| Crystal | Space group | Theory | Remark | ⟨vF⟩ [10⁵ m/s] |
|---|---|---|---|---|
| tetragonal SnTe3 | P4/mmm, tetragonal | LDA | doubtful | 10.23 |